{"compound": "unsupported 8-cation-layer (101) slab cleaved from ferroelectric o-ZrO2 (Pca21)", "system": "biaxially strained by -1.5%, bare surfaces, polar axis [001], surface polarity assigned as cut", "method": "LDA on r2SCAN+rVV10 geometries", "remark": "not checked against measurements; the film left that phase as it relaxed, and what it became depends on the search", "excess energy per surface area (mean of both faces, relative to the equally strained crystal) [J/m²]": 1.932, "energy relative to the bulk monoclinic (P21/c) phase without strain [meV per cation]": 578.0, "vacuum level at the polarization's positive face minus that at its negative face [eV]": 0.01}